First-principles data

| compound | symmetry | system | theory | remark | result |
|---|---|---|---|---|---|
| Hf3GeN | Cmcm, #63 | biaxially strained by +1.6% in the (100) plane | GGA-PBEsol | - | density of electronic states g(E) within roughly 0.2 eV on either side of the Fermi level 0.385 states/eV per atom; strain energy 6.391 meV per atom; mean in-plane stress (negative in compression) 4.169 GPa |
| Cu3MgS2TeSe | Pm, #6 | - | SCAN+rVV10 | - | density of electronic states g(E) within roughly 0.2 eV on either side of the Fermi level 0.708 states/eV per atom |
| cadmium gold arsenide CdAu4As2 | R-3m, #166 | - | r²SCAN | doubtful: it relaxed to a cell whose proportions differ from the given one's by over 8% | density of electronic states g(E) within roughly 0.2 eV on either side of the Fermi level 0.265 states/eV per atom |
| barium indium phosphide BaIn4P2 | C2/m, #12 | - | GGA-PBEsol | - | density of electronic states g(E) within roughly 0.2 eV on either side of the Fermi level 0.403 states/eV per atom |
| nickel gallium phosphide Ni5GaP | P4/mmm, #123 | - | LDA (VWN) | - | density of electronic states g(E) within roughly 0.2 eV on either side of the Fermi level 0.180 states/eV per atom |
| tantalum selenide Ta2Se3 | P2_1/m, #11 | - | AM05 | - | density of electronic states g(E) within roughly 0.2 eV on either side of the Fermi level 0.432 states/eV per atom |
| Ta2Co2Al intermetallic | P4/mbm, #127 | - | DFT-LDA | - | density of electronic states g(E) within roughly 0.2 eV on either side of the Fermi level 0.595 states/eV per atom |
| HfFeGa2 intermetallic | Cmcm, #63 | - | GGA-PBEsol | - | density of electronic states g(E) within roughly 0.2 eV on either side of the Fermi level 0.954 states/eV per atom; spin polarization P close to the Fermi level -57.83 %; highest spin magnetic moment among all atomic sites 1.069 μB |